formula	system	functional	remark	result
amorphous InGaZnO4 with a low mass density of 4.75 g cm⁻³	O atom (bonded to 3 In and 1 Zn; 3.91 Å from the defect) at an O vacancy (charge +2; the missing O was bonded to 1 In, 1 Ga and 2 Zn; nearest metals Zn at 1.9 Å, Ga at 2.2 Å, In at 2.6 Å, Zn at 2.7 Å and Zn at 3.0 Å)	HSE06 on r2SCAN geometries	such values missed their lab check; a learned potential made the glass; includes a lasting rearrangement of the glass	¹⁷O QCC (C_Q) 2.93 MHz
indium gallium oxide (amorphous, 1 In per 2 Ga)	O atom (bonded to 1 In and 2 Ga at 1.83 to 2.18 Å) (the lower in coupling of 2 such), defect-free, quenched sample 8	HSE06 on r2SCAN geometries	such values missed their lab check; a learned potential made the glass	¹⁷O QCC (C_Q) 4.47 MHz
amorphous In-Ga-Zn oxide (In:Ga:Zn = 2:1:3)	O atom (bonded to 2 In, 1 Ga and 1 Zn; 2.35 Å from the defect) at interstitial H (charge -1; as a hydroxyl; nearest metals In at 2.5 Å, In at 2.5 Å, Zn at 2.9 Å, In at 2.9 Å and Zn at 3.0 Å)	r²SCAN	such values missed their lab check; a learned potential made the glass; metals trap two of the electrons, and in HSE06 such forms are almost never as stable as charge +1; includes a lasting rearrangement of the glass; the sign means little, as η is near 1	¹⁷O QCC (C_Q) 2.59 MHz; quadrupolar asymmetry 0.97
amorphous In-Zn oxide (In:Zn = 1:5)	O atom (bonded to 2 In and 2 Zn; 2.97 Å from the defect) at an O vacancy holding two H (charge +2; as one H on metal and a hydroxyl; the missing O was bonded to 4 Zn; nearest metals Zn at 1.7 Å, Zn at 2.0 Å, Zn at 2.2 Å, Zn at 2.6 Å and In at 3.1 Å)	r²SCAN	such values missed their lab check; a learned potential made the glass; includes a lasting rearrangement of the glass	¹⁷O QCC (C_Q) 2.39 MHz; quadrupolar asymmetry 0.64
amorphous oxide with a metal composition of In:Ga:Zn = 1:1:2	O atom (bonded to 1 In, 1 Ga and 1 Zn; 3.85 Å from the defect) at interstitial H (charge -1; as a hydroxyl; nearest metals Ga at 2.3 Å, Zn at 2.4 Å, In at 3.0 Å, Ga at 3.1 Å and In at 3.1 Å)	r²SCAN	such values missed their lab check; a learned potential made the glass; it may ionize in a larger cell; metals trap two of the electrons, and in HSE06 such forms are almost never as stable as charge +1	¹⁷O QCC (C_Q) 3.86 MHz; quadrupolar asymmetry 0.65
amorphous oxide with a metal composition of In:Ga:Zn = 5:1:6	O atom (bonded to 1 In and 3 Zn; 3.00 Å from the defect) at an O vacancy holding one H (charge +1; as H on metal; the missing O was bonded to 4 Zn; nearest metals Zn at 1.9 Å, Zn at 1.9 Å, Zn at 1.9 Å, Zn at 2.2 Å and Ga at 3.4 Å)	HSE06 on r2SCAN geometries	such values missed their lab check; a learned potential made the glass	¹⁷O QCC (C_Q) 1.71 MHz
amorphous oxide with a metal composition of In:Ga:Zn = 3:2:1	O atom (bonded to 3 In; 3.63 Å from the defect) at interstitial H (charge -1; as H on metal; nearest metals In at 1.8 Å, In at 1.9 Å, In at 2.7 Å, In at 3.0 Å and Zn at 3.2 Å)	r²SCAN	such values missed their lab check; a learned potential made the glass; usually not the lowest form at this charge	¹⁷O QCC (C_Q) 5.39 MHz; quadrupolar asymmetry 0.39
amorphous In2O3	O atom (bonded to 4 In; 3.12 Å from the defect) at interstitial H (charge +1; as a hydroxyl; nearest metals In at 2.4 Å, In at 2.7 Å, In at 2.7 Å, In at 2.8 Å and In at 2.8 Å)	r²SCAN	such values missed their lab check; a learned potential made the glass	¹⁷O QCC (C_Q) -1.17 MHz; quadrupolar asymmetry 0.54
indium zinc oxide (amorphous, 5 In per 1 Zn)	O atom (bonded to 4 In; 3.96 Å from the defect) at interstitial H (charge -1; as a hydroxyl; nearest metals Zn at 2.4 Å, In at 2.6 Å, In at 2.9 Å, In at 3.0 Å and In at 3.0 Å)	r²SCAN	such values missed their lab check; a learned potential made the glass; the structure isn't a minimum in HSE06; it may ionize in a larger cell; metals trap two of the electrons, and in HSE06 such forms are almost never as stable as charge +1; includes a lasting rearrangement of the glass	¹⁷O QCC (C_Q) 1.38 MHz; quadrupolar asymmetry 0.69
amorphous oxide with a metal composition of In:Ga:Zn = 1:3:6	O atom (bonded to 1 In, 1 Ga and 1 Zn; 3.79 Å from the defect) at an O vacancy holding two H (charge +2; as one H on metal and a hydroxyl; the missing O was bonded to 2 Ga and 1 Zn; nearest metals Ga at 1.8 Å, Ga at 1.9 Å, Zn at 2.6 Å, Zn at 3.2 Å and Ga at 3.4 Å)	LAK on r2SCAN geometries	such values missed their lab check; a learned potential made the glass	¹⁷O QCC (C_Q) 3.38 MHz
indium gallium oxide (amorphous, 1 In per 5 Ga)	O atom (bonded to 1 In and 2 Ga; 2.91 Å from the defect) (the higher in coupling of 2 such) at an O vacancy (charge +2; the missing O was bonded to 1 In and 2 Ga; nearest metals In at 1.9 Å, Ga at 2.0 Å, Ga at 2.6 Å, Ga at 2.7 Å and In at 3.3 Å)	LAK on r2SCAN geometries	such values missed their lab check; a learned potential made the glass; includes a lasting rearrangement of the glass	¹⁷O QCC (C_Q) 4.93 MHz
indium gallium oxide (amorphous, 2 In per 1 Ga)	O atom (bonded to 4 In; 2.92 Å from the defect) at interstitial H (charge +1; as a hydroxyl; nearest metals In at 2.6 Å, In at 2.8 Å, In at 2.8 Å, Ga at 3.3 Å and In at 3.6 Å)	HSE06 on r2SCAN geometries	such values missed their lab check; a learned potential made the glass	¹⁷O QCC (C_Q) 1.55 MHz